Computed values

Compound  Space group  Case  Method  Remark  Result
wurtzite AlN  -  substitutional Si on the Al site, charge -1, Cs symmetry, atom: the defect's Si, with 3 N and 2 Al as neighbours  r²SCAN  -  largest eigenvalue of the on-site force-constant matrix (all other atoms held fixed) 29.5 eV/Å²; on-site force constant along the intermediate principal axis (all other atoms fixed) 27.4 eV/Å²; on-site IFC (softest axis, other atoms fixed) 14.5 eV/Å²
ordered Mg0.5Zn0.5O  #26  substitutional P on the O site, ordered alloy, Wyckoff position 2a, neighbors: 2 Mg + 2 Zn, mean distance 1.98 Å  r²SCAN  this charge state isn't settled  shortest P–O bond length, q = +1 1.81 angstrom; P dopant offset from the lattice site at q = +1 0.53 angstrom
AlAs (F-43m) with Te on 3.12% of the As sites (6.8×10²⁰ cm⁻³)  -  periodic array of neutral dopants, at the undoped r2SCAN lattice, no spin-orbit coupling  LAK on r2SCAN geometries  not checked against measurements  band velocity at the Fermi surface normalized to the undoped band's (corrected for the dopant array's band folding) 1; Fermi-surface spectral weight of the unfolded band 95 %; projection of the band onto Te atoms at the Fermi surface 3.5 %; projected weight of the undoped band on the atom to be replaced, at the Fermi surface 1.3 %
amorphous indium-gallium oxide (2:1 In:Ga)  -  In atom (bonded to 5 O; to 6 O without the defect; 2.28 Å from the defect) at an O vacancy (charge 0; the missing O was bonded to 4 In; nearest metals In at 1.8 Å, In at 2.1 Å, In at 2.3 Å, In at 2.7 Å and Ga at 3.7 Å)  HSE06 on r2SCAN geometries  such values missed their lab check, which had only other elements; a learned potential made the glass  ¹¹⁵In quadrupolar coupling constant C_Q 193 MHz